## AlGeTe (space group R-3m, rhombohedral)
HSE results
calculated minimum direct energy gap: 1.26 eV

## ZrSe<sub>3</sub> (zirconium triselenide) (space group P2<sub>1</sub>/m, monoclinic)
HSE results
calculated minimum direct energy gap: 1.39 eV

## Mg<sub>2</sub>SnSiN<sub>4</sub> (space group I-42m, tetragonal)
HSE results
calculated minimum direct energy gap: 3.19 eV

## C<sub>4</sub>H<sub>7</sub>AsO<sub>2</sub>S<sub>2</sub> (space group P2<sub>1</sub>2<sub>1</sub>2<sub>1</sub>, orthorhombic)
HSE results
calculated minimum direct energy gap: 4.58 eV
calculated band gap in the presence of spin-orbit coupling: 4.56 eV

## Ag3PTe2S2 (space group Pmn21)
HSE results
calculated minimum direct energy gap: 0.73 eV

## CrSeBr (chromium selenide bromide) (space group Pmmn, orthorhombic)
HSE results
calculated minimum direct energy gap: 1.07 eV

## Mg<sub>3</sub>CdS<sub>4</sub> (space group P-43m, cubic)
HSE results
calculated minimum direct energy gap: 3.79 eV

## FeAl<sub>2</sub>Se<sub>4</sub> (space group P-3m1, trigonal)
HSE results
calculated minimum direct energy gap: 2.15 eV

## hexagonal YGaO3 (space group P63cm)
HSE results
calculated minimum direct energy gap: 4.76 eV

## SrYScTe<sub>4</sub> (space group Pnma, orthorhombic)
HSE results
calculated minimum direct energy gap: 1.29 eV
calculated band gap in the presence of spin-orbit coupling: 1.08 eV

## FeP4 (space group C2221)
HSE results
calculated minimum direct energy gap: 2.19 eV
observed: FeP4 (monoclinic, P21/c): band gap 0.32 eV (300 K, thermal gap, twice the resistivity activation energy, resistivity vs temperature)

## CaGeO<sub>3</sub> (calcium metagermanate) (space group R-3m, rhombohedral)
HSE results
calculated minimum direct energy gap: 4.90 eV
crystal density: 4.73 g cm⁻³
energy above the convex hull of competing phases: 236 meV atom⁻¹
observed: CaGeO3 (perovskite, Pnma): density 5.17 g/cm³

## monoclinic indium vanadate (space group C2/m, monoclinic)
HSE results
calculated minimum direct energy gap: 4.78 eV
crystal density: 4.62 g cm⁻³
energy above the convex hull of competing phases: 20 meV atom⁻¹
observed: InVO4 (phase not stated): density 4.61 g/cm³ (crystalline phase)

## Cu<sub>2</sub>SiTe<sub>3</sub> (space group Cc, monoclinic)
HSEsol results
calculated minimum direct energy gap: 1.10 eV
crystal density: 5.87 g cm⁻³
energy above the convex hull of competing phases: -5 meV atom⁻¹
observed: Cu2SiTe3 (cubic): density 5.47 g/cm³ (possibly tetragonal)

## K<sub>3</sub>SbS<sub>3</sub> (potassium thioantimonite) (space group P2<sub>1</sub>3, cubic)
HSE results
calculated minimum direct energy gap: 3.65 eV
calculated band gap in the presence of spin-orbit coupling: 3.51 eV

## Cd<sub>2</sub>ZnO<sub>3</sub> (space group Imm2, orthorhombic)
r²SCAN results
calculated minimum direct energy gap: 0.19 eV